1. beta-Si3N4 [P63/m], C on Si's site, charge -1, spin 1/2, about C1 symmetry, nucleus: Si with 4 N at 1.73 to 1.75 Å, 2.71 Å from the atom with the most spin: PBEsol on HSE06 geometries (remark: this charge is never the stable one; the isotropic part lacks core polarization) isotropic ²⁹Si hyperfine coupling a -24.9 MHz, axial ²⁹Si hyperfine coupling b (A∥ = a + 2b) -2.34 MHz
2. c-elemental silicon, Y_i, charge +2, spin 1/2, about C3v symmetry, nucleus: Si with 4 Si at 2.33 to 2.54 Å and 1 Y at 2.87 Å, 2.87 Å from the atom with the most spin, mean of 3 alike: DD-PBE0 on HSE06 geometries (remark: the isotropic part lacks core polarization) isotropic ²⁹Si hyperfine coupling a -4.53 MHz, axial ²⁹Si hyperfine coupling b (A∥ = a + 2b) -7.90 MHz
3. 4H-carborundum, Ta_i, 4H polytype, charge 0, spin 1/2, about C3v symmetry, nucleus: Si with 4 C at 1.86 to 1.88 Å, 4.98 Å from the atom with the most spin, mean of 3 alike: DFT-HSE06 (remark: the isotropic part lacks core polarization) isotropic ²⁹Si hyperfine coupling a -9.68 MHz, axial ²⁹Si hyperfine coupling b (A∥ = a + 2b) -0.45 MHz
4. α-quartz silicon dioxide, F_O–F_O complex, charge +1, spin 1/2, about C1 symmetry, nucleus: Si with 2 O at 1.58 Å and 2 F at 1.59 to 1.86 Å, 2.84 Å from the atom with the most spin: DD-PBE0 on HSE06 geometries (remark: this charge is never the stable one; the isotropic part lacks core polarization) isotropic ²⁹Si hyperfine coupling a -125 MHz, axial ²⁹Si hyperfine coupling b (A∥ = a + 2b) -14.3 MHz
5. zinc blende GeSi, Cu_Si, an ordered alloy, charge 0, spin 1/2, about Cs symmetry, nucleus: Si with 4 Ge at 2.40 to 2.41 Å, 2.4 Å from the atom with the most spin: PBEsol on HSE06 geometries (remark: not the lowest state that a search found; not HSE06's ground state; probably depends on the cell's size; a mean over unlike nuclei or directions; sensitive to the k-mesh; the isotropic part lacks core polarization) isotropic ²⁹Si hyperfine coupling a -8.63 MHz, axial ²⁹Si hyperfine coupling b (A∥ = a + 2b) -3.18 MHz
6. zircon-type hafnium orthosilicate, Ge_Hf, charge -1, spin 1/2, about C2v symmetry, nucleus: Si with 4 O at 1.62 to 1.63 Å, 3.5 Å from the atom with the most spin, mean of 2 alike: DFT-HSE06 (remark: this charge is never the stable one; the isotropic part lacks core polarization) isotropic ²⁹Si hyperfine coupling a -19.9 MHz, axial ²⁹Si hyperfine coupling b (A∥ = a + 2b) -1.95 MHz
7. sinoite (disilicon dinitride oxide), V_O–N_O complex, charge +2, spin 1/2, about Cs symmetry, nucleus: Si with 4 N at 1.68 to 1.75 Å, 1.68 Å from the atom with the most spin, mean of 2 alike: DFT-HSE06 (remark: the isotropic part lacks core polarization) isotropic ²⁹Si hyperfine coupling a 34.0 MHz, axial ²⁹Si hyperfine coupling b (A∥ = a + 2b) -1.05 MHz
8. wurtzite AlN [P63mc], Si on N's site, charge 0, spin 1/2, about C1 symmetry, nucleus: Si with 4 Al at 2.22 to 2.27 Å, part of the defect and with the most spin: r²SCAN on HSE06 geometries (remark: the isotropic part lacks core polarization) isotropic ²⁹Si hyperfine coupling a -15.1 MHz, axial ²⁹Si hyperfine coupling b (A∥ = a + 2b) -71.4 MHz